First-principles data

When HfMnIr2Co2Ga2 (space group P-4m2) is calculated with hybrid DFT (HSE06), the net magnetization is 0.67 Bohr magnetons per atom.
We ran DFT (PBEsol) on TaMoCo4Al2 (space group P4/mmm) (+1.5% biaxial strain in the (001) plane, other dimensions held) and found that its net magnetization is 0.57 Bohr magnetons per atom.
When Al7Co5 (space group Amm2) is calculated with DFT (PBEsol), the net magnetization is 0.06 Bohr magnetons per atom.
We ran DFT (PBEsol) on Al4CoIr5 (space group P4/mmm) (pressure: 5 GPa) and found that its net magnetization is 0.28 Bohr magnetons per atom.
When Cl6MoTl (space group Fm-3m) is calculated with DFT (r2SCAN), the net magnetization is 0.12 Bohr magnetons per atom.
We ran DFT (PBEsol) on Co4NbTi5 (space group P4/mmm) and found that its net magnetization is 0.08 Bohr magnetons per atom.
When S10V4Zr (space group P-3m1) (in the Hf4ZrS10 lattice) is calculated with TASK, the net magnetization is 0.27 Bohr magnetons per atom.
When Co4CrGa3 (space group P4/mmm) (pressure: 12 GPa) is calculated with hybrid DFT (HSE06), the net magnetization is 0.62 Bohr magnetons per atom. In experiments on CoCr0.25Ga0.75 (alloy) at ambient pressure, the saturation moment per atom is 0.35 μB (0 K, quenched, bulk magnetic measurements).
When Co3RuPtNi3 (space group Fmmm) is calculated with DFT (r2SCAN), the net magnetization is 1.29 Bohr magnetons per atom.
When Li2Se3U (space group C2/m) is calculated with DFT (PBEsol), the net magnetization is 0.33 Bohr magnetons per atom.
When MgNi2O5 (space group Cmcm) (AFM stacking of FM (110) layers) is calculated with DFT (PBEsol), the net magnetization is 0.00 Bohr magnetons per atom.
We ran HLE17 on Cr2HgO4 (space group I41/amd) (-3% isotropic strain within the (100) plane) and found that its net magnetization is 0.00 Bohr magnetons per atom.
We ran DFT (r2SCAN) on CoFe4In2 (space group R-3m) and found that its net magnetization is 1.65 Bohr magnetons per atom.
When AlCo2Hf2Ir2Sn (space group P-4m2) is calculated with DFT (PBEsol), the net magnetization is 0.37 Bohr magnetons per atom.
When AgFe4Hf (space group F-43m) is calculated with hybrid DFT (HSE06), the net magnetization is 1.67 Bohr magnetons per atom.
When MnFeNi4Ga2 (space group P4/mmm) (+3% uniaxial strain along [001]) is calculated with PBEsol+SOC, the net magnetization is 0.94 Bohr magnetons per atom.
We ran LAK on AlB2-type CrB2 (space group P6/mmm) (+1% uniaxial strain along [0001]) and found that its net magnetization is 0.00 Bohr magnetons per atom.
When Fe2Mn2Ni3 (space group Imm2) is calculated with DFT (r2SCAN), the net magnetization is 2.13 Bohr magnetons per atom.
We ran WC on Cs2I6LiV (space group P-3m1) and found that its net magnetization is 0.20 Bohr magnetons per atom.
When C15 Fe2Zr (space group Fd-3m) is calculated with mBEEF, the net magnetization is 1.14 Bohr magnetons per atom. In the lab, it shows a saturation moment per atom of 1.07 μB (C15).
When AuCoCu3In (space group P3m1) (in the PdAuCu3In lattice) is calculated with hybrid DFT (HSE06), the net magnetization is 0.32 Bohr magnetons per atom.
When Ba2Co3LaO7 (space group P1) is calculated with DFT (r2SCAN), the net magnetization is 0.61 Bohr magnetons per atom.
We ran DFT (r2SCAN) on C4H12CuN2O4 (space group P21/c) (pressure: 1 GPa) and found that its net magnetization is 0.04 Bohr magnetons per atom.
When Hf3VFe4 (space group P4/mmm) is calculated with DFT (PBEsol), the net magnetization is 0.12 Bohr magnetons per atom.
When K3MoTe4 (space group I-43m) is calculated with vdW-DF-cx, the net magnetization is 0.11 Bohr magnetons per atom.
We ran SCAN on CoCu6Ni (space group P-6m2) and found that its net magnetization is 0.27 Bohr magnetons per atom.
When Fe2Ni (space group Immm) is calculated with optB86b-vdW, the net magnetization is 1.91 Bohr magnetons per atom.
We ran DFT (PBEsol) on BaGeIrO6 (space group P312) and found that its net magnetization is 0.21 Bohr magnetons per atom.
When Ba4NiAsO8 (space group Cmmm) (on the lattice of Ba4NiSbO8) is calculated with DFT (r2SCAN), the net magnetization is 0.07 Bohr magnetons per atom.
When IrO6RhSr (space group P-31c) is calculated with DFT (PBEsol), the net magnetization is 0.20 Bohr magnetons per atom.
When S3SrV (space group Pm-3m) (in the SrSiS3 lattice) is calculated with DFT (PBEsol), the net magnetization is 0.03 Bohr magnetons per atom.
We ran DFT (r2SCAN) on Al4CeGe2Ir (space group P4/mmm) and found that its net magnetization is 0.14 Bohr magnetons per atom.